Simulation summary

When hexagonal Zr12Ir2TeSe3 [P-6, no. 174] is calculated with PET-OMat-S (machine-learned potential), the heat of formation is -0.75 eV per atom.

When orthorhombic Cd2Zn3S3Se2 [Imm2, no. 44] is calculated with r2SCAN+SOC (remark: doubtful: it includes the strain energy of another functional's geometry), the heat of formation is -0.86 eV per atom.

We ran DFT (PBEsol) on tetragonal Y2VAsO8 [I-4m2, no. 119] and found that its heat of formation is -2.75 eV per atom.

We ran WC on hexagonal Zr2V3Pt [P63/mmc, no. 194] (remark: doubtful: it includes the strain energy of another functional's geometry) and found that its heat of formation is -0.44 eV per atom.

When orthorhombic ZrTi2GeO8 [Cmm2, no. 35] is calculated with DFT (PBEsol), the heat of formation is -2.81 eV per atom.

We ran r2SCAN+D3(BJ) on an ultrathin sheet of monoclinic AlB3N2P2 [Cm, no. 8] (1-layer slab) and found that its heat of formation is -0.36 eV per atom.

We ran PBEsol+D3 on Sn2SSe3 [Pmn21] (remark: doubtful: it includes the strain energy of another functional's geometry) and found that its heat of formation is -0.39 eV per atom.

We ran SOGGA on Pd2Co2Ni2Si2Ge [Pm] and found that its heat of formation is -0.54 eV per atom.